Simulation summary

1. orthorhombic cesium osmium phosphide Cs2OsP2 (Ibam): r²SCAN+rVV10 size of the Os NMR quadrupolar coupling CQ 131 MHz, highest zero-field quadrupole resonance frequency of the Os nuclei 70.6 MHz
2. orthorhombic cesium mercury fluoride CsHg2F8 (Immm): r²SCAN size of the Hg NMR quadrupolar coupling CQ 162 MHz, highest zero-field quadrupole resonance frequency of the Hg nuclei 82.6 MHz
3. orthorhombic potassium gold tantalum selenide K2AuTaSe4 (Fddd): r²SCAN+rVV10 size of the Au NMR quadrupolar coupling CQ 178 MHz, highest zero-field quadrupole resonance frequency of the Au nuclei 89.0 MHz
4. MgHfPt2 (Cmcm): r²SCAN size of the Hf NMR quadrupolar coupling CQ 810 MHz, highest zero-field quadrupole resonance frequency of the Hf nuclei 168 MHz, main component Vzz of the EFG tensor at Pt -4.47 ×10²¹ V/m², EFG asymmetry parameter η at the Pt site 0.33